compound & system & theory & result \\
\hline
CH$_3$CCHCCH$_3$ on the Al/Ir-terminated (110) surface of IrAl & - & rev-vdW-DF2 & shortest C–Ir bond length between adsorbate and surface 2.02 Å; longest C-C bond length in the adsorbate 1.51 Å \\
Ir(MeCp)(chd) adsorbed on Ir(111) & chd: 1,3-cyclohexadiene & rev-vdW-DF2 & shortest C–Ir bond length between adsorbate and surface 2.12 Å; d$_{max}$(Ir-C) within the adsorbate 2.42 Å; longest C-C bond length in the adsorbate 1.54 Å; intramolecular Ir–H bond length of the adsorbed species 1.84 Å; intramolecular C–H bond length of the adsorbed species 1.25 Å \\
ring-C6 adsorbed on Si-terminated IrSi(011) (axes b < a < c) & ring-C6: a ring of bare carbon atoms & rev-vdW-DF2 & shortest C–Ir bond length between adsorbate and surface 2.03 Å; shortest C–Si bond length between adsorbate and surface 1.86 Å; longest C-C bond length in the adsorbate 1.47 Å \\